Simulation summary

PBEsol+DMFT gives a Cd_V center in 1T-vanadium diselenide in P-3m1 (substitution level 1/9) a largest lasting moment of a d shell in the paramagnet of 0.866 μB and a largest instantaneous moment of a d shell of 2.058 μB.
PBEsol+DMFT predicts that a Fe_Cu center in rhombohedral Mg-Y-Cu compound Mg3Y2Cu in R-3m (substitution level 1/4) has a largest lasting moment of a d shell in the paramagnet of 2.476 μB and a largest instantaneous moment of a d shell of 2.663 μB.
PBEsol+DMFT gives orthorhombic Ba2 Br2 Cu3 O4 in Fmmm a largest lasting moment of a d shell in the paramagnet of 0.833 μB and a largest instantaneous moment of a d shell of 0.936 μB.
PBEsol+DMFT predicts that HfZrCrMn3 in R3m has a largest lasting moment of a d shell in the paramagnet of 0.716 μB, a largest instantaneous moment of a d shell of 2.154 μB and a mass enhancement of the quasiparticles of 1.669.
PBEsol+DMFT predicts that tetragonal silver copper thallium chloride (AgCuTl2Cl6) in I4/mmm has a largest lasting moment of a d shell in the paramagnet of 0.011 μB and a largest instantaneous moment of a d shell of 0.321 μB.
PBEsol+DMFT gives a neutral Te-on-Pd antisite (site 3 of 5) in CrPd14Te in P4/mmm (32-atom cell) a largest lasting moment of a d shell in the paramagnet of 4.397 μB and a largest instantaneous moment of a d shell of 4.475 μB.
PBEsol+DMFT gives a (10-10)-oriented surface of rhombohedral Rh-Co-Ni-Al compound RhCo2NiAl4 in R-3m (slab thickness = 3.5 Å) a largest lasting moment of a d shell in the paramagnet of 0.453 μB, a largest instantaneous moment of a d shell of 1.411 μB and a mass enhancement of the quasiparticles of 1.626.
PBEsol+DMFT gives Ni substituting for Fe in FeRh3Al2 in P4/mmm (1 in 4) a largest lasting moment of a d shell in the paramagnet of 2.995 μB and a largest instantaneous moment of a d shell of 3.120 μB.
PBEsol+DMFT gives cubic Mn-Au-Ga compound MnAu2Ga in Fm-3m a largest lasting moment of a d shell in the paramagnet of 3.791 μB and a largest instantaneous moment of a d shell of 3.885 μB.
PBEsol+DMFT gives tetragonal calcium palladium copper phosphide (Ca2Pd2Cu4P5) in I4/mmm a largest lasting moment of a d shell in the paramagnet of 0.022 μB and a largest instantaneous moment of a d shell of 0.693 μB.
PBEsol+DMFT gives monoclinic Hf2 Nb2 S7 Te1 in Cm a largest lasting moment of a d shell in the paramagnet of 0.270 μB and a largest instantaneous moment of a d shell of 1.698 μB.
PBEsol+DMFT gives Nb2WSi6 in C222 a largest lasting moment of a d shell in the paramagnet of 0.075 μB, a largest instantaneous moment of a d shell of 1.707 μB and a mass enhancement of the quasiparticles of 1.050.
PBEsol+DMFT gives rhombohedral vanadium nitride (V3N2) in R-3c a largest lasting moment of a d shell in the paramagnet of 0.181 μB, a largest instantaneous moment of a d shell of 1.779 μB and a mass enhancement of the quasiparticles of 1.311.
PBEsol+DMFT predicts that the (11-20) surface of CoSb2O6 in P-31m (10.4 Å film) (remark: not the ground state) has a largest lasting moment of a d shell in the paramagnet of 2.897 μB and a largest instantaneous moment of a d shell of 2.917 μB.
PBEsol+DMFT predicts that a neutral Zn-on-Cr antisite in ZnCr2Te4 in Fd-3m (28-atom cell) has a largest lasting moment of a d shell in the paramagnet of 3.408 μB and a largest instantaneous moment of a d shell of 3.612 μB.
PBEsol+DMFT predicts that a (11-20)-oriented surface of hexagonal zirconium vanadium carbide (Zr2VC) in P63/mmc (slab thickness = 4.8 Å) has a largest lasting moment of a d shell in the paramagnet of 1.038 μB, a largest instantaneous moment of a d shell of 2.242 μB and a mass enhancement of the quasiparticles of 1.279.
PBEsol+DMFT predicts that trigonal Mg-Rh-Ag compound Mg6RhAg2 in P-3m1 has a largest lasting moment of a d shell in the paramagnet of 0.040 μB, a largest instantaneous moment of a d shell of 0.891 μB and a mass enhancement of the quasiparticles of 1.023.
PBEsol+DMFT gives a v_B[0] center in tetragonal hafnium iron boride (HfFe2B2) in I4/mmm (40-atom host supercell) a largest lasting moment of a d shell in the paramagnet of 1.297 μB and a largest instantaneous moment of a d shell of 2.099 μB.
PBEsol+DMFT gives a Rb_Cs center in monoclinic cesium cobalt sulfide (Cs2Co3S4) in C2/m (substitution level 1/8) a largest lasting moment of a d shell in the paramagnet of 2.807 μB and a largest instantaneous moment of a d shell of 2.845 μB.
PBEsol+DMFT predicts that a v_C[0] center (site 1 of 4) in monoclinic zirconium niobium chromium carbide (ZrNb4CrC6) in P2/m (24-atom host supercell) (remark: not the ground state) has a largest lasting moment of a d shell in the paramagnet of 1.685 μB and a largest instantaneous moment of a d shell of 2.418 μB.
PBEsol+DMFT predicts that Ta-site vanadium in tetragonal Ta-Pd compound Ta2Pd3 in I4/mmm (substitution level 1/10) has a largest lasting moment of a d shell in the paramagnet of 0.611 μB and a largest instantaneous moment of a d shell of 2.041 μB.
PBEsol+DMFT gives a Sb_Ti center (site 1 of 2) in monoclinic copper titanium oxide (Cu2Ti3O8) in C2/m (substitution level 1/6) (remark: not the ground state; doubtful: the run may have ended in a false, metastable or unconverged electronic or spin state) a largest lasting moment of a d shell in the paramagnet of 0.945 μB and a largest instantaneous moment of a d shell of 0.989 μB.
PBEsol+DMFT predicts that Fe substituting for Co (site 2 of 2) in Co2Pt4AuCu in P4mm (25% Fe) has a largest lasting moment of a d shell in the paramagnet of 2.748 μB and a largest instantaneous moment of a d shell of 2.929 μB.
PBEsol+DMFT gives monoclinic Fe-Co-Pt-Ni compound FeCoPt4Ni3 in Cm a largest lasting moment of a d shell in the paramagnet of 2.687 μB and a largest instantaneous moment of a d shell of 2.885 μB.
PBEsol+DMFT gives an Y_Ba center in tetragonal barium lanthanum titanium oxide (BaLaTi2O6) in P4/mmm (substitution level 1/4) a largest lasting moment of a d shell in the paramagnet of 0.194 μB and a largest instantaneous moment of a d shell of 1.281 μB.
PBEsol+DMFT predicts that a Br_I center (site 2 of 4) in orthorhombic molybdenum triiodide in Pmmn (substitution level 1/24) has a largest lasting moment of a d shell in the paramagnet of 2.225 μB and a largest instantaneous moment of a d shell of 2.614 μB.
PBEsol+DMFT gives Se substituting for P (4-fold site) in BaYMn4P4 in P4/mmm (1 in 16) a largest lasting moment of a d shell in the paramagnet of 2.422 μB and a largest instantaneous moment of a d shell of 2.890 μB.
PBEsol+DMFT gives an atomically thin sheet of orthorhombic Cr1 I1 Se1 in Pmmn (2L) a largest lasting moment of a d shell in the paramagnet of 3.276 μB and a largest instantaneous moment of a d shell of 3.473 μB.
PBEsol+DMFT predicts that a F_O center in rhombohedral Ni1 O2 Te1 in R-3m (substitution level 1/16) has a largest lasting moment of a d shell in the paramagnet of 1.872 μB and a largest instantaneous moment of a d shell of 1.909 μB.
PBEsol+DMFT gives a (001)-oriented surface of cubic manganese cobalt silicide (Mn3CoSi) in P213 (slab thickness = 6.0 Å) a largest lasting moment of a d shell in the paramagnet of 3.584 μB and a largest instantaneous moment of a d shell of 3.722 μB.
PBEsol+DMFT gives VNbO4 in I-4m2 a largest lasting moment of a d shell in the paramagnet of 1.944 μB and a largest instantaneous moment of a d shell of 2.170 μB.
PBEsol+DMFT predicts that orthorhombic ruthenium tungsten oxide (RuWO5) in Amm2 has a largest lasting moment of a d shell in the paramagnet of 0.206 μB and a largest instantaneous moment of a d shell of 1.543 μB.